Calculated properties

compound  space group  system  method  remark  electron effective mass m* [m0]
CuAu-ordered GaAs0.5P0.5  -  -  DFT-PBE  -  0.05
Na4SiGeO6  Cm  1:1 superlattice  DFT (LDA)  -  0.44
LiScSeS  P-6m2  1:1 superlattice  DFT-PBEsol  -  1.04
In2Ga2SSe3  P3m1  -  rVV10  -  0.08
AsSI (arsenic sulfoiodide)  Pnma  -  rev-vdW-DF2  -  0.24
Cu2TaNbO6  R32  2 + 2 superlattice  DFT (LDA)  -  0.56
ordered Sr0.5Ca0.5H2  P4/nmm  2:2 superlattice  DFT-PBE  doubtful  0.52
ferroelectric lithium niobate  R3c  -  DFT-PBEsol  doubtful  1.44
cubic barium zirconate  Pm-3m  -  PBE+U  -  0.48
ordered MgS0.5Te0.5  R3m  -  DFT-PBEsol  -  0.22
Li2TaNbO6  R3  2:2 superlattice  DFT-PBEsol  doubtful  1.21
Cu2ScGaO4  P-3m1  1:1 superlattice  DFT-r2SCAN  -  0.49
ScNbO4  Cmmm  -  DFT-PBE  -  0.88
SnTiSe4  I-4  -  WC  -  0.63
FeSeS  Pmn21  -  DFT-PBEsol  -  1.40
BaSrHfSnO6  F-43m  1:1 superlattice  MS2  -  0.35
Y2TlInO2Se2  Pmm2  1:1 superlattice  DFT-PBE  -  0.38
ordered MoSe0.25Te1.75  Pm  -  rev-vdW-DF2  doubtful  0.53
CdHgZn2S2Se2  P3m1  3:3 superlattice  DFT (LDA)  -  0.06
SrSeS  Cmme  2:2 superlattice  optB88-vdW  -  0.76
TiCl4  P2/c  -  vdW-DF-cx  doubtful  3.81
In2MgZnSi2N6  P1  2:2 superlattice  r2SCAN+D4  -  0.27
ordered Ga0.5Al0.5P  P-4m2  -  DFT-PBEsol  doubtful  0.41
Zn4TeSeS2  Cm  1:1 superlattice  DFT-PBEsol  -  0.13